First-principles data

Crystal, Space group, Case, Theory, Remark, "Hydrostatic strain-induced shift in formation energy for charge state q = -1 at ΔV/V = -1.5%, with E_F at the valence band maximum [meV]", "Hydrostatic strain-induced shift in formation energy for charge state q = -1 at ΔV/V = +1.5%, with E_F at the valence band maximum [meV]", "Formation enthalpy change of the defect in charge state -1 with -2% equibiaxial strain in the (001) plane, Fermi energy at the valence-band edge [meV]", "Formation enthalpy change of the defect in charge state -1 with +2% equibiaxial strain in the (001) plane, Fermi energy at the valence-band edge [meV]", "E_form(ε = -1%) − E_form(ε = 0), uniaxial σ ∥ [100], q = -1, E_F = E_V, lowest-energy orientation [meV]", "E_form(ε = +1%) − E_form(ε = 0), uniaxial σ ∥ [100], q = -1, E_F = E_V, lowest-energy orientation [meV]"
O4 Si1 Zr1, "I41/amd, No. 141", "V_Si defect, ground-state configuration in each charge state", HSE06, a doubtful state; the supercell may bias an open shell's anisotropy; not checked against measurements, 85, -116, 174, -296, 40, -76